Simulation summary

Calculations on the Mo impurity on the (100) surface of Cu (space group Fm$\bar{3}$m) (unreconstructed vicinal (9 $\bar{1}$ 1) surface, steps along [011], terrace width 11.4 Å, one Mo per 7.6 Å of step length, Mo adatom at a terrace site) with DFT-PBEsol yield a local magnetic moment on Mo of 3.1 μ_B.